Calculated properties

According to PBEsol on HSE06 geometries, the H_i–La_Zr center in baddeleyite (ZrO2) (charge +1, spin 1/2, about C1 symmetry, nucleus: Zr with 7 O at 2.03 to 2.32 Å, 3.95 Å from the atom with the most spin) (remark: a lower, rearranged state exists; the isotropic part is numerically unsure by about 3 MHz; the isotropic part lacks core polarization) has an isotropic component of the ⁹¹Zr hyperfine tensor of -3.95 MHz.